Calculations on a pair of neutral Cl and Rh atoms in vacuum (lowest electronic state found, head-on collision, by centre-of-mass energy) with scalar-relativistic MP2 (remark: not checked against measurements) yield a distance of closest approach (at 1 eV) of 1.647 Å, a distance of closest approach (at 3 eV) of 1.577 Å, a distance of closest approach (at 10 eV) of 1.435 Å, a distance of closest approach (at 30 eV) of 1.245 Å, a distance of closest approach (at 100 eV) of 1.007 Å and a distance of closest approach (at 300 eV) of 0.793 Å.
With scalar-relativistic MP2, we obtain for a pair of neutral Li and Ru atoms in vacuum (lowest electronic state found, head-on collision, by centre-of-mass energy) (remark: not checked against measurements) a distance of closest approach (at 1 eV) of 1.608 Å, a distance of closest approach (at 3 eV) of 1.427 Å, a distance of closest approach (at 10 eV) of 1.160 Å, a distance of closest approach (at 30 eV) of 0.941 Å, a distance of closest approach (at 100 eV) of 0.700 Å and a distance of closest approach (at 300 eV) of 0.498 Å.